{"compound": "NiSi2", "space_group": "Fm-3m", "system": "free-standing 0.63 nm diameter [110] nanowire, 9 atoms per repeat, as Ni3Si6", "method": "DFT-r2SCAN", "g(EF), electronic density of states per atom at the Fermi level [states/(eV atom)]": 0.321}
{"compound": "AlH(CH₃)₂(ads) + TiBr₄(ads) → AlH(CH₃)₂Br(ads) + TiBr₃(ads) on Al-terminated γ-TiAl(110)", "method": "harmonic transition-state theory on RPBE//rev-vdW-DF2", "remark": "may include the slab's own magnetism; the barrier may be too low, as DFT didn't follow the whole path", "log10(kf/s⁻¹) at 200 °C, per site at unit coverages": -1.6, "log10(kf/s⁻¹) at 300 °C, per site at unit coverages": 0.9, "log10(kf/s⁻¹) at 400 °C, per site at unit coverages": 2.6}
{"compound": "Ru(0001) (clean surface)", "system": "H2 adsorbed on a full inhibitor layer of acetic acid (bound by AcOH → C2H3O2* + ½ H2; 7.6 per nm²), surface cell area 1.57 nm²", "method": "RPBE//r2SCAN+rVV10", "remark": "r2SCAN+rVV10 missed its lab check on layers' densities and losses; includes a rearrangement of the surface", "ΔE_ads for the molecularly adsorbed state (negative = stable) [eV]": 0.63}
{"compound": "polar orthorhombic ZrO₂ (space group 29) with cation-site Co at 3.12% and compensating O vacancies on 1.56% of the O sublattice", "system": "0 GPa, one Zr₃₁CoO₆₃ quasirandom supercell, spatially uniform +P to −P switching, cross-plane oxygen motion through Pbcm", "method": "r2SCAN+rVV10", "remark": "this method missed its lab check; real films switch at far lower fields", "intrinsic coercive field for forward switching, from the steepest slope of the energy path [MV/cm]": 13.4, "backward-switching intrinsic Ec, from the steepest gradient of the energy–polarization path [MV/cm]": 13.4}